{"compound": "unsupported 8-cation-layer (101) slab cleaved from ferroelectric o-HfO2 (Pca21)", "system": "c is the polar axis, O adatoms bound as peroxide, 1 per 36 Å² on each surface", "method": "r²SCAN+rVV10", "remark": "not checked against measurements; it may have no barrier to the lower form; only metastable", "mean bond length of peroxide O bound to 3 cations (at the polarization's positive face) [Å]": 2.27, "mean Bader charge of peroxide O bound to 3 cations (at the polarization's positive face) [e]": -0.77}